DFT results

* stillwellite-type PbBPO₅: MACE-MPA-0 (machine-learned potential) heat of formation -2.28 eV atom⁻¹
* Cu₂Hf (I4/mmm, tetragonal): r2SCAN V/N 14.8 Å3/atom
* cubic perovskite ZrBaO₃, initialized in Pm-3m symmetry: WC (remark: doubtful: it includes the strain energy of another functional's geometry) total energy with respect to the I4/mcm structure 1.21 meV/atom
* Hg₂AgMgTe₄ (Ama2, orthorhombic): SOGGA mean density of states in a window of roughly ±0.4 eV centred on E_F 0.431 states/eV per atom
* InCd₂AgS₄ (I4̄2m, tetragonal): LMBJ conduction-band effective mass 0.24 m0
* NbTa₄CrSi₆ (P2/m, monoclinic): PBEsol V/N 16.1 Å3/atom
* BaMg6Ag4 (P-6m2), +4.5% shear strain between [11-20] and [0001]: r2SCAN calculated energy band gap 0.00 eV
* TlMg₅Ag₄ (P4/mmm, tetragonal), +1.5% biaxial strain parallel to (001): PBEsol V/N 19.2 Å3/atom
* AgInAl2O4 (P-6m2): r2SCAN heat of formation -2.33 eV atom⁻¹
* Ga₄InP₃Sb₂ (Imm2, orthorhombic), uniaxially strained by -0.8% along [001]: SevenNet-0 (machine-learned potential) V/N 25.0 Å3/atom
* ZrBa₂O₄ (I4/mmm, tetragonal), in the Ba₂AlO₄ lattice: r2SCAN+SOC calculated min. direct gap 3.816 eV
* TiZrO₄ (P4̄2₁m, tetragonal), uniaxially strained by +2% along [001]: TASK conduction-band effective mass 4.89 m0
* Sr3Sb2O4Te2 (R-3m): rVV10 V/N 21.8 Å3/atom
* WSTe (P3m1, trigonal): rev-vdW-DF2 calculated energy band gap 0.00 eV
* CuMnHf₄ (P4/mmm, tetragonal): PBEsol mean density of states in a window of roughly ±0.2 eV centred on E_F 1.282 states/eV per atom, spin polarisation in the vicinity of the Fermi level -19.46 %, largest single-site spin moment (m_max) 0.350 μ_B
* C₂N₂S₂Se (Pnma, orthorhombic), external pressure of 0.5 GPa: r2SCAN+D4 conduction-band effective mass 0.76 m0
* TiPb₂O₄ (I4/mmm, tetragonal): TASK (remark: doubtful) reciprocal of the direction-averaged inverse hole effective mass 0.475 m0
* anti-rutile Ti₂N, +2.4% biaxial strain parallel to (100): GFN1-xTB (tight binding) strain energy E_s -80.17 meV/atom, average in-plane normal stress (+ tensile, − compressive) 0.328 GPa
* AlKSe₂ (I4/mcm, tetragonal), -1.2% biaxial strain parallel to (001): HSE06 (001) out-of-plane strain 0.233 %
* Ni₁₂Pt₃Fe (P4/mmm, tetragonal): MACE-MPA-0 (machine-learned potential) lowest optical-branch frequency at the BZ center (negative for an imaginary mode) 66.66 cm^-1
* GaInP₂ (P3m1, trigonal): PBEsol heat of formation -0.26 eV atom⁻¹
* CoRhScSi₂ (I4̄m2, tetragonal): BEEF-vdW mean density of states in a window of roughly ±0.4 eV centred on E_F 0.512 states/eV per atom
* MgCd3Se3Te (Amm2): PBEsol mass density 5.165 g/cm^3, mean NN distance 2.646 angstrom, a-axis length 4.362 angstrom, length of lattice vector b 8.711 angstrom, cell parameter along the c axis 12.29 angstrom, average distance from the Cd site to its 4 nearest neighbors 2.685 angstrom
* Ga₃InFe₂Se₈ (C2, monoclinic), in the ferromagnetic phase: MS-PBEl magnetic moment per atom 0.57 Bohr magnetons per atom